Crystal; Symmetry; Case; Functional; Remark; Result
Y3GaC; Pm-3m; electrons; r²SCAN+SOC; The undoped crystal's own electrons and holes change the coefficient by 10 μV/K or more up to 10²⁰ per cm³ at 300 K, up to 10²⁰ at 600 K and up to 10²¹ at 900 K, and the second set's often at heavier doping and lower temperature too. Those values hang on the overlap, and on giving electrons and holes the same relaxation time. r2SCAN can close a real gap. HSE06 gives these bands no gap; "thermoelectric power at 600 K and a carrier density of 1e+18 cm⁻³ -21 μV K⁻¹; thermoelectric power at 600 K and a carrier density of 1e+19 cm⁻³ -24 μV K⁻¹; thermoelectric power at 600 K and a carrier density of 1e+20 cm⁻³ -51 μV K⁻¹; thermoelectric power at 600 K and a carrier density of 1e+21 cm⁻³ -71 μV K⁻¹"
LiAlP2S6; C2/c; free holes; r²SCAN+SOC; -; "thermoelectric power at 600 K and a carrier density of 1e+18 cm⁻³ 728 μV K⁻¹; thermoelectric power at 600 K and a carrier density of 1e+19 cm⁻³ 530 μV K⁻¹; thermoelectric power at 600 K and a carrier density of 1e+20 cm⁻³ 333 μV K⁻¹; thermoelectric power at 600 K and a carrier density of 1e+21 cm⁻³ 145 μV K⁻¹"
Pb4ZrTi3O12; I4mm; electron carriers; HSE06+SOC; -; "thermoelectric power at 600 K and a carrier density of 1e+18 cm⁻³ -678 μV K⁻¹; thermoelectric power at 600 K and a carrier density of 1e+19 cm⁻³ -480 μV K⁻¹; thermoelectric power at 600 K and a carrier density of 1e+20 cm⁻³ -284 μV K⁻¹; thermoelectric power at 600 K and a carrier density of 1e+21 cm⁻³ -99 μV K⁻¹"
AgHg2AlTe4; I-42m; free holes; r²SCAN+SOC; The undoped crystal's own electrons and holes change the coefficient by 10 μV/K or more up to 10¹⁸ per cm³ at 600 K and up to 10¹⁹ at 900 K, and the second set's often at heavier doping and lower temperature too. Those values, of which some even have their sign reversed, hang on the gap, and on giving electrons and holes the same relaxation time. r2SCAN usually makes a gap too narrow. HSE06 gives these bands a gap of 0.74 eV; "thermoelectric power at 600 K and a carrier density of 1e+18 cm⁻³ 230 μV K⁻¹; thermoelectric power at 600 K and a carrier density of 1e+19 cm⁻³ 370 μV K⁻¹; thermoelectric power at 600 K and a carrier density of 1e+20 cm⁻³ 191 μV K⁻¹; thermoelectric power at 600 K and a carrier density of 1e+21 cm⁻³ 68 μV K⁻¹"
Sr2VN3; C2/c; free holes; r²SCAN+SOC; -; "thermoelectric power at 600 K and a carrier density of 1e+18 cm⁻³ 710 μV K⁻¹; thermoelectric power at 600 K and a carrier density of 1e+19 cm⁻³ 512 μV K⁻¹; thermoelectric power at 600 K and a carrier density of 1e+20 cm⁻³ 315 μV K⁻¹; thermoelectric power at 600 K and a carrier density of 1e+21 cm⁻³ 131 μV K⁻¹"
ScIrF6; R-3; free holes; HSE06+SOC; The holes are so heavy that they may hop rather than move in bands, which the calculation assumes; "thermoelectric power at 600 K and a carrier density of 1e+18 cm⁻³ 821 μV K⁻¹; thermoelectric power at 600 K and a carrier density of 1e+19 cm⁻³ 622 μV K⁻¹; thermoelectric power at 600 K and a carrier density of 1e+20 cm⁻³ 424 μV K⁻¹; thermoelectric power at 600 K and a carrier density of 1e+21 cm⁻³ 226 μV K⁻¹"
BaSrHf2O6; I-42m; free holes; HSE06+SOC; -; "thermoelectric power at 600 K and a carrier density of 1e+18 cm⁻³ 815 μV K⁻¹; thermoelectric power at 600 K and a carrier density of 1e+19 cm⁻³ 617 μV K⁻¹; thermoelectric power at 600 K and a carrier density of 1e+20 cm⁻³ 418 μV K⁻¹; thermoelectric power at 600 K and a carrier density of 1e+21 cm⁻³ 223 μV K⁻¹"
ScAs3S6; P2_1/m; free holes; HSE06+SOC; -; "thermoelectric power at 600 K and a carrier density of 1e+18 cm⁻³ 627 μV K⁻¹; thermoelectric power at 600 K and a carrier density of 1e+19 cm⁻³ 429 μV K⁻¹; thermoelectric power at 600 K and a carrier density of 1e+20 cm⁻³ 230 μV K⁻¹; thermoelectric power at 600 K and a carrier density of 1e+21 cm⁻³ 34 μV K⁻¹"
Ca5Ge3; I4/mcm; electron carriers; HSE06+SOC; -; "thermoelectric power at 600 K and a carrier density of 1e+18 cm⁻³ -21 μV K⁻¹; thermoelectric power at 600 K and a carrier density of 1e+19 cm⁻³ -22 μV K⁻¹; thermoelectric power at 600 K and a carrier density of 1e+20 cm⁻³ -35 μV K⁻¹; thermoelectric power at 600 K and a carrier density of 1e+21 cm⁻³ -41 μV K⁻¹"
Bi2Sn5S8; P-3m1; free holes; r²SCAN+SOC; The undoped crystal's own electrons and holes change the coefficient by 10 μV/K or more up to 10²⁰ per cm³ at 300 K, up to 10²⁰ at 600 K and up to 10²⁰ at 900 K, and the second set's often at heavier doping and lower temperature too. Those values hang on the overlap, and on giving electrons and holes the same relaxation time. r2SCAN can close a real gap. HSE06 gives these bands no gap; "thermoelectric power at 600 K and a carrier density of 1e+18 cm⁻³ 37 μV K⁻¹; thermoelectric power at 600 K and a carrier density of 1e+19 cm⁻³ 38 μV K⁻¹; thermoelectric power at 600 K and a carrier density of 1e+20 cm⁻³ 47 μV K⁻¹; thermoelectric power at 600 K and a carrier density of 1e+21 cm⁻³ 40 μV K⁻¹"
CH3NH3AsO2·H2O; P2_1; electron carriers; HSE06+SOC; -; "thermoelectric power at 600 K and a carrier density of 1e+18 cm⁻³ -715 μV K⁻¹; thermoelectric power at 600 K and a carrier density of 1e+19 cm⁻³ -516 μV K⁻¹; thermoelectric power at 600 K and a carrier density of 1e+20 cm⁻³ -320 μV K⁻¹; thermoelectric power at 600 K and a carrier density of 1e+21 cm⁻³ -140 μV K⁻¹"
AgGaSiO4; I-4; electron carriers; HSE06+SOC; -; "thermoelectric power at 600 K and a carrier density of 1e+18 cm⁻³ -469 μV K⁻¹; thermoelectric power at 600 K and a carrier density of 1e+19 cm⁻³ -274 μV K⁻¹; thermoelectric power at 600 K and a carrier density of 1e+20 cm⁻³ -107 μV K⁻¹"
Na3BiO(OH)4·2H2O; P-1; electron carriers; r²SCAN+SOC; -; "thermoelectric power at 600 K and a carrier density of 1e+18 cm⁻³ -689 μV K⁻¹; thermoelectric power at 600 K and a carrier density of 1e+19 cm⁻³ -490 μV K⁻¹; thermoelectric power at 600 K and a carrier density of 1e+20 cm⁻³ -292 μV K⁻¹; thermoelectric power at 600 K and a carrier density of 1e+21 cm⁻³ -91 μV K⁻¹"
Ag2BeGeO4; I-4; free holes; r²SCAN+SOC; The undoped crystal's own electrons and holes change the coefficient by 10 μV/K or more up to 10¹⁹ per cm³ at 900 K, and the second set's often at heavier doping and lower temperature too. Those values, of which some even have their sign reversed, hang on the gap, and on giving electrons and holes the same relaxation time. r2SCAN usually makes a gap too narrow. HSE06 gives these bands a gap of 2.16 eV; "thermoelectric power at 600 K and a carrier density of 1e+18 cm⁻³ 842 μV K⁻¹; thermoelectric power at 600 K and a carrier density of 1e+19 cm⁻³ 648 μV K⁻¹; thermoelectric power at 600 K and a carrier density of 1e+20 cm⁻³ 450 μV K⁻¹; thermoelectric power at 600 K and a carrier density of 1e+21 cm⁻³ 252 μV K⁻¹"
CdIn4P4Se; R3m; electron carriers; r²SCAN+SOC; -; "thermoelectric power at 600 K and a carrier density of 1e+18 cm⁻³ -273 μV K⁻¹; thermoelectric power at 600 K and a carrier density of 1e+19 cm⁻³ -112 μV K⁻¹"
LiH4IO6·H2O; P-1; free holes; HSE06+SOC; -; "thermoelectric power at 600 K and a carrier density of 1e+18 cm⁻³ 756 μV K⁻¹; thermoelectric power at 600 K and a carrier density of 1e+19 cm⁻³ 557 μV K⁻¹; thermoelectric power at 600 K and a carrier density of 1e+20 cm⁻³ 360 μV K⁻¹; thermoelectric power at 600 K and a carrier density of 1e+21 cm⁻³ 166 μV K⁻¹"